DFT results

Q: What does DFT (r2SCAN) give for the (100) surface of La3Ni2Ge4 (C2/m) (ending in half a plane of La over Ge and Ni)?
A: The outer atoms move out from slab middle (La) is -0.18 Å.

Task: estimate the DFT (r2SCAN) result for the (001) MnP-type ZrTe surface (top layer Te, then Zr).
Answer: outer atoms move out from slab middle (Te) 0.23 Å

Task: estimate the r²SCAN+rVV10 result for the (100) tetragonal Ba$_{3}$Zr$_{2}$S$_{7}$ surface (#139) (top layer Ba$_{3}$Zr$_{2}$S$_{7}$, then Ba$_{3}$Zr$_{2}$S$_{7}$).
Answer: outer atoms move out from slab middle (Zr) -0.11 Å and outer atoms move out from slab middle (Ba) -0.46 Å

Q: What does r²SCAN+U+rVV10 give for the (010) surface of MnSO3·3H2O (P21/c) (ending in O (out of O2H) over H, H, OH (out of O2H) and S)?
A: The outer atoms move out from slab middle (O) is -0.07 Å.